Simulation summary

AuLa6S5 (C2/m); r2SCAN+rVV10; states at Fermi level with spin-orbit coupling 0.53 per eV per atom
InTiCo2 (P4/mmm); r2SCAN; mean Bader charge (Co) -0.75 e; mean Bader charge (Ti) 1.36 e; mean Bader charge (In) 0.13 e